DFT results

rhombohedral ZnSnF6 [R-3, rhombohedral], biaxially strained by +1.5% in the (0001) plane by r2SCAN (remark: without LO-TO splitting) -> top zone-centre optical mode 619 cm-1